| Compound | Symmetry | System | Theory | Remark | Result |
|---|---|---|---|---|---|
| tetragonal Rb₂TeO₂F₄ | I4/m, tetragonal | - | r2SCAN+D4 | doubtful | hole mass (harmonic mean over directions) 5.651 m_e |
| rhombohedral SnBi₂PbO₆ | R3, rhombohedral | - | DFT (PBEsol) | doubtful | hole mass (harmonic mean over directions) 3.243 m_e |
| monoclinic WMoS₂Te₂ | P2/m, monoclinic | - | optB88-vdW | - | hole mass (harmonic mean over directions) 0.970 m_e |
| trigonal ScAl₂B₃N₆ | P31m, trigonal | - | DFT (PBEsol) | doubtful | hole mass (harmonic mean over directions) 2.294 m_e |
| rhombohedral ThOHCl | R3̄m, rhombohedral | isolated sheet, 1 layer | r2SCAN+D3(BJ) | doubtful | hole mass (harmonic mean over directions) 1.572 m_e |
| triclinic NaBH₃ | P1̄, triclinic | - | TM | doubtful | hole mass (harmonic mean over directions) 1.417 m_e |
| Cs2IBr3F2 | I4mm | - | DFT (PBEsol) | doubtful | hole mass (harmonic mean over directions) 1.748 m_e |
| monoclinic MgCd₂STe₂ | Cm, monoclinic | - | DFT (PBEsol) | doubtful | hole mass (harmonic mean over directions) 0.259 m_e |
| monoclinic K₃RbAuBr₂Cl | Pm, monoclinic | - | HLE17 | doubtful | hole mass (harmonic mean over directions) 2.812 m_e |
| rhombohedral Na₂HfI₆ | R3̄, rhombohedral | - | mBEEF | - | hole mass (harmonic mean over directions) 0.835 m_e |
| monoclinic Sb₄STe₅ | Cm, monoclinic | - | r2SCAN+D3(BJ) | doubtful: the gap is so narrow that the bands may be inverted | hole mass (harmonic mean over directions) 0.113 m_e |
| monoclinic Cs₂Rb₂AgAuP₂ | C2, monoclinic | - | DFT (r2SCAN) | - | hole mass (harmonic mean over directions) 1.729 m_e; shear modulus (Hill average) 7.72 GPa; Young's modulus (Hill average) 20.63 GPa; energy of mixing from CsRbAuP and CsRbAgP in the Ama2 structure -1.050 meV/atom; Poisson's ratio (Hill average) 0.335; longitudinal speed of sound in a polycrystal 2.494 km/s |
| rhombohedral Ba₂AuO₂I | R3̄m, rhombohedral | - | BEEF-vdW | doubtful | hole mass (harmonic mean over directions) 4.896 m_e |
| monoclinic SbNSe | P2₁/c, monoclinic | - | DFT-LDA | doubtful | hole mass (harmonic mean over directions) 0.261 m_e |
| monoclinic mercurous sulfate | P2/c, monoclinic | - | rev-vdW-DF2 | - | hole mass (harmonic mean over directions) 0.498 m_e |
| cubic MgZnSc₄Se₈ | F4̄3m, cubic | - | rev-vdW-DF2 | - | hole mass (harmonic mean over directions) 0.345 m_e; energy of mixing from MgSc2Se4 and ZnSc2Se4 in the Fd-3m structure 4.684 meV/atom |
| monoclinic HgN₂ | C2/m, monoclinic | - | DFT (PBEsol) | - | hole mass (harmonic mean over directions) 0.498 m_e |
| monoclinic MgZn₃S₂Se₂ | Pm, monoclinic | - | hybrid DFT (HSE06) | - | hole mass (harmonic mean over directions) 0.492 m_e |
| orthorhombic Be₂HgZnSeTe₃ | Pmm2, orthorhombic | - | DFT (r2SCAN) | - | hole mass (harmonic mean over directions) 0.266 m_e; shear modulus (Hill average) 28.18 GPa; Young's modulus (Hill average) 72.21 GPa; highest zone-centre vibration of the computed cell 472.1 cm⁻¹; energy of mixing from Hg3ZnSeTe3 and Be3ZnSeTe3 in the Pmm2 structure 24.22 meV/atom; Poisson's ratio (Hill average) 0.281 |
| rhombohedral ZnAlAsSe | R3m, rhombohedral | - | DFT (PBEsol) | - | hole mass (harmonic mean over directions) 0.234 m_e; shear modulus (Hill average) 34.19 GPa; Young's modulus (Hill average) 87.84 GPa; elastic constant C11 120.5 GPa; elastic constant C12 45.24 GPa |
| monoclinic HgZn₃Te₄ | Cm, monoclinic | - | DFT (PBEsol) | - | hole mass (harmonic mean over directions) 0.119 m_e; shear modulus (Hill average) 20.94 GPa; Young's modulus (Hill average) 54.83 GPa; Poisson's ratio (Hill average) 0.309; longitudinal speed of sound in a polycrystal 3.441 km/s |
| trigonal SrAlInGe₂O₈ | P3, trigonal | - | rev-vdW-DF2 | doubtful | hole mass (harmonic mean over directions) 6.344 m_e |
| monoclinic SbTeSe | C2/m, monoclinic | - | DFT (r2SCAN) | doubtful: the gap is so narrow that the bands may be inverted | hole mass (harmonic mean over directions) 0.362 m_e |
| monoclinic Ba₂SnSiS₆ | C2, monoclinic | - | DFT (r2SCAN) | - | hole mass (harmonic mean over directions) 1.338 m_e; median energy of the optical transitions 6.636 eV |